Simulation summary

compound & case & method & remark & result \\
\hline
otherwise H-saturated Si(001)(2×1) & reaction SiH3Cl(g) → SiH3* + Cl* (dissociative adsorption) at neighbouring atoms of two dimers in one row (bare Ge and bare Ge), surface cell area 2.36 nm² & r2SCAN+rVV10 & this method missed its lab check on barriers & transition-state energy relative to the adsorbed state 0.10 eV; transition-state energy relative to the separated reactants -0.26 eV; activation energy of the reverse reaction 1.65 eV; overall energy barrier (largest rise from any state to a later one) 0.10 eV \\
clean Si(001)-2×1, strained by +1.5% in its plane & reaction SiH2Cl2(g) → SiH2Cl* + Cl* (dissociative adsorption; the two halves go to the two atoms of one dimer) at whichever two nearby dimer atoms give the lowest path (bare Si and bare Si), 2.44 nm² cell & HSE06-D3(BJ)//r2SCAN+rVV10 & r2SCAN+rVV10 missed its lab check on barriers; a barrierless path may exist & transition-state energy relative to the adsorbed state 0.10 eV; transition-state energy relative to the separated reactants -0.45 eV; activation energy of the reverse reaction 2.11 eV; overall energy barrier (largest rise from any state to a later one) 0.10 eV \\
amorphous SiO2 with a surface OH concentration of 4.1 per nm² & reaction O-H* + O-SiCl3* → (O)2SiCl2* + HCl (later ligand exchange; following O-H* + SiCl4 → O-SiCl3* + HCl; the grafted Si is bonded to one O of the surface), surface cell area 1.45 nm² & HSE06-D3(BJ)//r2SCAN+rVV10 & r2SCAN+rVV10 missed its lab check on barriers; one patch of a glass that a learned potential made & E_act 1.23 eV; reverse barrier from the adsorbed products 1.05 eV \\
OH-terminated amorphous Al2O3 (7.2 OH nm⁻²) & reaction O-H* + SiHCl3 → O-SiCl3* + H2, 1.11 nm² surface unit cell & optB88-vdW//r2SCAN+rVV10 & r2SCAN+rVV10 missed its lab check on barriers; a higher saddle may lie on the way; includes a surface proton's move; one patch of a glass that a learned potential made; other bonds change too; the slab has a lower form & ΔE‡ (from the adsorbed state) 0.69 eV \\
β-Si3N4(0001) surface with 6.0 NH2 and 6.0 NH groups per nm² & etch step (*N)2Si(OH)2 + H2O(g) → (*N)Si(OH)3 + *NH (H2O breaking the Si-N back bond; once the site has reacted with 1 H2O; the site also has a dative bond to *NH2), surface unit cell of 1.50 nm² & r2SCAN+rVV10 & this method missed its lab check on barriers; a higher saddle may lie on the way; a lower path may exist & ΔE‡ relative to the adsorbed state 1.15 eV; transition-state energy relative to the separated reactants 0.56 eV \\
OH-terminated amorphous HfO2 (6.7 OH nm⁻²) & reaction Hf(OtBu)4 → Hf(OtBu)3* + OtBu* (Hf(OtBu)4 = tetrakis(tert-butoxo)hafnium), 2.39 nm² surface unit cell & HSE06-D3(BJ)//r2SCAN+rVV10 & r2SCAN+rVV10 missed its lab check on barriers; a higher saddle may lie on the way; an approximate top, which may be no true saddle; one patch of a glass that a learned potential made & ΔE‡ (from the adsorbed state) 0.95 eV; transition-state energy relative to the separated reactants -1.57 eV \\
4H-SiC(0001) covered with H & reaction SiHCl(g) + H* → SiH2Cl* (insertion in a surface bond) at a surface Si atom, surface cell area 0.98 nm² & rev-vdW-DF2//r2SCAN+rVV10 & not checked against measurements & transition-state energy relative to the adsorbed state 0.25 eV; transition-state energy relative to the separated reactants -0.18 eV; activation energy of the reverse reaction 1.61 eV \\